Crystal  Space group  Case  experiment  Method  Computed VBM–CBM gap [eV]
Y3PdCd2  P4/mmm  -  -  HSE06  0.0
Hg$_3$Ga$_3$Te$_2$SeI$_3$  P31m  -  -  HSE06+D3  1.5
Zr$_4$GaN$_3$  Pm$\bar{3}$m  -  -  HSE06  0.0
VW$_2$C$_2$N  Amm2  -  -  HISS  0.0
Sc$_4$PdAu$_3$Ag$_4$  Imm2  -  -  r2SCAN  0.0
AlN  F-43m  +2.4% shear strain between [001] and [110]  unstrained AlN (zinc blende, F-43m): band gap = 5.34 eV (indirect)  M08-SO  7.1
PtSe$_2$I$_6$  P$\bar{1}$  -  -  rev-vdW-DF2  0.2
Ga$_2$AlPAs$_2$  P3m1  -  -  RS-DDH  1.7
Au$_3$AlGa$_2$O$_6$  C2/m  -  -  evGW0@PBEsol  1.2
WMoRu  P4/nmm  with the lattice vectors of NbMoRu  -  HSE06  0.0
In$_3$BP$_3$As  Cm  -  -  r2SCAN  0.3
Sn$_3$SeS$_5$  P3m1  (0001) in-plane biaxial strain of -0.75%  -  rVV10  0.6
PdPtGe  P4/nmm  with the lattice vectors of PdNiGe  -  HSE12s+SOC  0.0
Al$_3$PAs$_2$  Imm2  (001) in-plane biaxial strain of +1.5%  -  PBEsol  1.2
Cs$_4$AuLiAs$_2$  C2/m  -  -  evGW@r2SCAN  2.1
CsAgTe  P6$_3$/mmc  -  -  HSE06  1.5
TaAg$_2$In  F$\bar{4}$3m  -  -  PBEsol  0.0
SnGe4Si  Imm2  at 3 GPa  -  r2SCAN  0.3
Y$_4$PSb$_3$  Cmmm  -  -  LDA  0.0
WN$_2$ (tungsten dinitride)  Fd$\bar{3}$m  (001) plane strained biaxially by +3.6%, remaining dimensions unchanged  -  r2SCAN  0.7
La$_2$Cu$_2$Zn  Immm  -  -  r2SCAN+rVV10  0.0
NaCaAs  F$\bar{4}$3m  with the lattice vectors of NaCaP  -  MN15  3.4
KInW2O8  P-3m1  on the lattice of RbInW2O8  -  evGW0@r2SCAN  7.0
TiWGe$_2$Si$_2$  F222  -  -  PBEsol+DMFT  0.0